DFT results

At the DFT (r2SCAN) level, CaAg2ZnGa (Imm2) shows a permittivity at 633 nm (ε1) of -18 and a permittivity at 633 nm (ε2) of 17.
At the r2SCAN+rVV10 level, Tl2AgAuTe2 (P-6m2) shows a permittivity at 633 nm (ε1) of 18 and a permittivity at 633 nm (ε2) of 8.4.
At the DFT (r2SCAN) level, Ni7SbP2 (I4/mmm) shows a permittivity at 633 nm (ε1) of -2.8 and a permittivity at 633 nm (ε2) of 17.
At the DFT (r2SCAN) level, Ca4ZrPd5 (P4/mmm) shows a permittivity at 633 nm (ε1) of -10 and a permittivity at 633 nm (ε2) of 9.6.
At the DFT (r2SCAN) level, Li4Ca5Pt4 (I4/m) shows a permittivity at 633 nm (ε1) of -4.9 and a permittivity at 633 nm (ε2) of 10.
At the DFT (r2SCAN) level, CaPd2As2 (P4/nmm) shows a permittivity at 633 nm (ε1) of -8.9 and a permittivity at 633 nm (ε2) of 9.5.
According to r2SCAN+rVV10, Nb2WSeS5 (Cm) has a permittivity at 633 nm (ε1) of 10 and a permittivity at 633 nm (ε2) of 0.98.
At the DFT (r2SCAN) level, Ag5SF5 (C2/m) shows a permittivity at 633 nm (ε1) of -1.4 and a permittivity at 633 nm (ε2) of 6.9.
At the DFT (r2SCAN) level, HoNiB4 (I4/mmm) shows a permittivity at 633 nm (ε1) of 1.0 and a permittivity at 633 nm (ε2) of 18.
According to DFT (r2SCAN), Ca2Pd2Al (Fdd2) has a permittivity at 633 nm (ε1) of -10 and a permittivity at 633 nm (ε2) of 9.8.
At the DFT (r2SCAN) level, Ba3Mg (P4/mmm) shows a permittivity at 633 nm (ε1) of -4.6 and a permittivity at 633 nm (ε2) of 7.8.
According to r2SCAN+rVV10, InSn2Se3 (I4/mmm) has a permittivity at 633 nm (ε1) of 10 and a permittivity at 633 nm (ε2) of 25.
According to DFT (r2SCAN), AuGa8 (I4/mmm) has a permittivity at 633 nm (ε1) of -52 and a permittivity at 633 nm (ε2) of 25.
According to DFT (r2SCAN), Ba2ScTeO6 (Fm-3m) has a permittivity at 633 nm (ε1) of 3.4 and a permittivity at 633 nm (ε2) of 0.08.
At the DFT (r2SCAN) level, Zr6ZnC4 (Cmcm) shows a permittivity at 633 nm (ε1) of 5.7 and a permittivity at 633 nm (ε2) of 14.
According to DFT (r2SCAN), Nb2V4Si3C3 (C2/c) has a permittivity at 633 nm (ε1) of 2.0 and a permittivity at 633 nm (ε2) of 19.